monoclinic hafnium dioxide (space group P2_1/c), interstitial Fe atom, spin state with total moment 3 μB for defect charge +3 and 4 μB for defect charge +2
functional: DFT (r2SCAN)
remark: the spin is unsure; a lower electronic state was found; such energies were too low in their lab check
E_em for electron capture at q = +3 (vertical, if radiative): 1.86 eV
vertical electron photoionization energy of the defect in charge state +2: 4.27 eV